| Compound | Space group | Case | Method | Remark | Result |
|---|---|---|---|---|---|
| Ag4Al3 | R3m | neutral Ag-on-Al antisite defect (site 2 of 3), 28-atom supercell | HSE | - | density of states within about 0.4 eV of the Fermi level 0.248 states/eV per atom |
| PtPd3 | I4/mmm | - | r2SCAN+SOC | - | volume 15 Å³ per atom |
| Pt4CuSe8 | R-3m | neutral Pt self-interstitial, 26-atom supercell, referenced to the pure elements | GGA-PBEsol | - | formation energy 0.7 eV |
| FePdNi4 | C2/m | (110) surface, 12.8 Å film | LDA | - | magnetic moment 0.9 μB per atom |
| Mg2Zn5Te7 | Imm2 | neutral Te vacancy (site 2 of 4), 28-atom cell, from the pure elements | r²SCAN | - | formation energy 3.5 eV |
| Nb2MoCo | Fm-3m | - | LDA | - | density of states within about 0.2 eV of the Fermi level 0.989 states/eV per atom; mean Fermi velocity 2.973 10⁵ m/s; spin polarisation near the Fermi level 17.39 %; largest spin moment on one atom 0.738 μB |
| Mo3Ru | Pm-3n | Ag at the Ru position, 1/8 substitution | r2SCAN+SOC | - | density of states within about 0.4 eV of the Fermi level 1.012 states/eV per atom |
| Sr2Cu2Zn | C2/m | - | GGA-PBEsol | - | volume 24 Å³ per atom |
| HfZr2N | C2/m | - | optB88-vdW | - | density of states within about 0.4 eV of the Fermi level 0.621 states/eV per atom |
| Mn2Fe2Co3Ni9 | Pmm2 | - | r²SCAN | - | density of states within about 0.4 eV of the Fermi level 0.559 states/eV per atom; spin polarisation near the Fermi level -43.56 %; largest spin moment on one atom 3.551 μB |
| Ta4Ir5 | I4/mmm | - | r²SCAN | - | density 19.72 g/cm³; mean distance to the nearest neighbour 2.698 Å; mean distance from Ta to its 12 nearest neighbours 2.861 Å |
| CdZn5S5Se | Cm | neutral vacant S site (site 4 of 5), 36-atom supercell, referenced to the pure elements | GGA-PBEsol | doubtful: it relaxed to a cell whose proportions differ from the given one's by over 8% | formation energy 3.7 eV |